CsPb3Bi (I4mm) by r2SCAN+rVV10 → ΔE_f -0.24 eV per atom
Cs4As3 (Cmcm) by r2SCAN+rVV10 → ΔE_f -0.60 eV per atom
Ta6W5Os (Immm) by r2SCAN+rVV10 → ΔE_f -0.21 eV per atom
VFeAs2 (P21/m) by r²SCAN → ΔE_f -0.35 eV per atom
Cr2Mn3Ga (P4/mmm) by r²SCAN → ΔE_f -0.06 eV per atom
Cu5Zn2Ge (Pm) by r²SCAN → ΔE_f -0.03 eV per atom
TbPdSb2 (P4/nmm) by r²SCAN → ΔE_f -0.89 eV per atom
Ca2Ni7P4 (Pmn21) by r²SCAN → ΔE_f -0.79 eV per atom